Calculated properties

## isolated slab with 6 metal-atom layers built from bulk P42/nmc HfO₂ in the (101) orientation, indexed with a = 3.6 Å, b = 3.6 Å, c = 5.2 Å, clean slab, 1 Hf replaced by Ba in the middle layers, with 1 O vacancy, per 45 Å² cell
r²SCAN+rVV10 results
remark: not checked against measurements; includes the doped film's leaving its phase
shortest distance from Ba to O vacancy: 1.87 Å